crystal & symmetry & case & functional & remark & result \\
\hline
Lu2NiSi6 & C2/m & interstitial H & r2SCAN meta-GGA & in a cell of 18 atoms & binding energy (BE) of one additional H atom -0.42 eV; relaxation volume Ω_rel of an interstitial hydrogen atom 0.9 Å^3 \\
Hf₂BBi₂ & P3̄m1 & - & r2SCAN meta-GGA & - & formation enthalpy -0.46 eV/atom \\